Task: estimate the r2SCAN+rVV10//rev-vdW-DF2 result for *MoF$_5$ + *Si → *MoF$_4$ + *SiF on MoSi$_2$(110), tetragonal, Mo/Si-terminated (remark: the same calculation in rev-vdW-DF2 missed its lab check; a much lower path may exist).
Answer: E$_{TS}$ − E$_{IS}$, with the reactants adsorbed separately as the initial state 1.33 eV

Q: What does optB88-vdW//rev-vdW-DF2 give for the formation of SiH$_3$SiH$_2$SiH$_2$* and HF* from Si$_3$H$_8$* and F* on the silicon-terminated HfSi(210) surface (indexed with b < c < a) (remark: the same calculation in rev-vdW-DF2 missed its lab check; an adsorbate has partly split; the barrier may be too low, as DFT didn't follow the whole path)?
A: The E$_{TS}$ − E$_{IS}$, with the reactants adsorbed separately as the initial state is 1.89 eV.

Q: What does rev-vdW-DF2 give for the reaction H2* + I* → HI* + H* on Al-terminated Al3Ta(110) precovered with 6.5 I per nm² (A = 1.4 nm²) (remark: this method missed its lab check on clean surfaces' barriers; the layer rearranges into a higher form than its reference, and a lower one may exist; an adsorbed state may be short-lived; the layer has a lower arrangement that the search missed; only an estimate, as no saddle converged)?
A: The E$_{TS}$ − E$_{IS}$, with the reactants adsorbed separately as the initial state is 1.16 eV.

Task: estimate the r2SCAN+rVV10//rev-vdW-DF2 result for the reaction Ru(C2H5)Cp(CO)2* + O* → Ru(cyclo[CCHCHCHCH])(C2H5)(CO)2* + OH* on Ru(0001) precovered with 7.5 O per nm² (1.59 nm² cell) (remark: the same calculation in rev-vdW-DF2 missed its lab check on clean surfaces' barriers; an adsorbed state may be short-lived).
Answer: E$_{TS}$ − E$_{IS}$, with the reactants adsorbed separately as the initial state 0.84 eV

Q: What does r2SCAN+rVV10//rev-vdW-DF2 give for the elementary step Co(CO)$_4$* + O* → Co(CO)$_3$* + CO$_2$* on Co(0001) (remark: the same calculation in rev-vdW-DF2 missed its lab check; a ligand is bound by another atom than usual; its magnetic state may differ from rev-vdW-DF2's; a lower path, on which other bonds change too, may exist; only an estimate, as no saddle converged)?
A: The E$_{TS}$ − E$_{IS}$, with the reactants adsorbed separately as the initial state is 1.87 eV.

Task: estimate the optB88-vdW//rev-vdW-DF2 result for the reaction TiCpCl3* + SiCl3* → TiCpCl2* + SiCl4* on Si-terminated C49-TiSi2(021) (axes a < c < b) (remark: the same calculation in rev-vdW-DF2 missed its lab check; an adsorbed state has a lower form, perhaps behind a barrier; a lower path, on which other bonds change too, may exist).
Answer: E$_{TS}$ − E$_{IS}$, with the reactants adsorbed separately as the initial state 1.48 eV

Task: estimate the optB88-vdW//rev-vdW-DF2 result for the ALD surface step CH$_3$OH* + I* → CH$_3$O* + HI* on Mo(110) with 5.3 nm⁻² of preadsorbed I (A = 1.12 nm²) (remark: the same calculation in rev-vdW-DF2 missed its lab check on clean surfaces' barriers; the layer rearranges into a higher form than its reference, and a lower one may exist).
Answer: E$_{TS}$ − E$_{IS}$, with the reactants adsorbed separately as the initial state 1.31 eV, reverse activation barrier from the separately adsorbed products 0.71 eV and transition-state energy relative to that on the clean surface, both referenced to the gas phase 1.13 eV

Q: What does rev-vdW-DF2 give for the reaction H2* + Br* → HBr* + H* on Al-terminated D023-ZrAl3(110) (remark: this method missed its lab check; the saddle has no imaginary mode on a rigid slab)?
A: The E$_{TS}$ − E$_{IS}$, with the reactants adsorbed separately as the initial state is 1.53 eV.

Q: What does RPBE//rev-vdW-DF2 give for the reaction Ti(Cp)* + H* → Ti* + CpH* on Si/Ti-terminated Ti5Si3(0001) (remark: the program warned about an electronic state; the path's real top is probably higher; only an estimate, as no saddle converged)?
A: The E$_{TS}$ − E$_{IS}$, with the reactants adsorbed separately as the initial state is 3.47 eV.

Task: estimate the RPBE//rev-vdW-DF2 result for the reaction Ni(iPr-amd)2* + H* → Ni(iPr-amd)* + HiPr-amd* on Al-terminated NiAl(100) (HiPr-amd: N,N'-diisopropylacetamidine, iPr-amd: N,N'-diisopropylacetamidinate) (remark: an adsorbed state has a lower form, perhaps behind a barrier; the path may rise further; a lower minimum lies just before the saddle; only an estimate, as no saddle converged).
Answer: E$_{TS}$ − E$_{IS}$, with the reactants adsorbed separately as the initial state 1.19 eV

Q: What does rev-vdW-DF2 give for the reaction Ni(dmap)2* + H* → Ni(dmap)* + Hdmap* on Ni/Si-terminated NiSi(010) (axes b < a < c) (Hdmap: 1-dimethylamino-2-propanol, dmap: 1-dimethylamino-2-propoxide) (remark: this method missed its lab check; the surface itself rearranges; the path's real top is probably higher; only an estimate, as no saddle converged)?
A: The E$_{TS}$ − E$_{IS}$, with the reactants adsorbed separately as the initial state is 0.67 eV.

Task: estimate the r2SCAN+rVV10//rev-vdW-DF2 result for the reaction CH3C(O)O* + O* → CH2C(O)O* + OH* on Ir(100) (remark: the same calculation in rev-vdW-DF2 missed its lab check; the barrier may be too low, as DFT didn't follow the whole path; a lower minimum lies just before the saddle).
Answer: E$_{TS}$ − E$_{IS}$, with the reactants adsorbed separately as the initial state 1.23 eV